Calculated properties

formula	space group	functional	remark	result
In2TeS	P3m1	DFT-r2SCAN	-	calculated Kane energy at the minimum direct band gap 1.01 eV
Na2Ga2Ge	Cmcm, #63	DFT-r2SCAN	-	volume 23.4 A^3/atom
YRh3B2	P6/mmm	DFT-r2SCAN	-	ΔH_f -0.77 eV/atom
Hf2AuAl3	R-3m, #166	DFT-r2SCAN	-	spectral bandwidth of optical hyperbolicity 0.00 eV; chroma √(a*² + b*²) 7; L* 78; red–green coordinate a* -4; CIE b* 6; lowest plasma energy E_p over electric-field directions 3.37 eV
Ba2CuF6	Cmce, #64	r2SCAN+U	-	shear modulus μ 24 GPa; elastic modulus 63 GPa
In4Sn3O12	P-1, #2	DFT-HSE06	-	volume 12.1 A^3/atom
Ga4V2O9	C2/c, #15	r2SCAN+U	the magnetic order is undecided	magnetization M 0.27 μ_B/atom
CaMg4Au2	P42/mnm, #136	DFT-r2SCAN	-	ρλ 15.9 10⁻¹⁶ Ω m²; resistivity times electron mean free path along the axis where the product is smallest 12.0 10⁻¹⁶ Ω m²; product of bulk resistivity and mean free path along the least favourable axis 19.1 10⁻¹⁶ Ω m²; transport spin polarization (negative if minority spins dominate) 0.00 %
Zr2NiGa3	Cm	DFT-r2SCAN	-	volume 16.6 A^3/atom
Lu3Mn3Ga2Si (20-21) surface	P-62m, #189	DFT-r2SCAN	-	γ_surf 1.54 J/m2
LiBa2Al(CN2)4	P212121, #19	r2SCAN+rVV10	-	ΔH_f -0.85 eV/atom
CaMnSnO4	Pmc21, #26	r2SCAN+U	-	shear modulus μ 60 GPa; elastic modulus 157 GPa